| crystal | space group | case | theory | density of states within about 0.2 eV of the Fermi level [states/eV per atom] |
|---|---|---|---|---|
| RuRhAlSi(110) | F$\bar{4}$3m | 6.2 Å thick film | DFT-LDA | 0.549 |